{"formula": "Mg3CdHg2S6 (magnesium cadmium mercury sulfide)", "sg": "C2/m", "xc": "DFT (r2SCAN)", "remark": "doubtful: it includes the strain energy of another functional's geometry", "MgHgS2–MgCdS2 mixing energy (R-3m endmembers as reference) [meV/atom]": -1.566}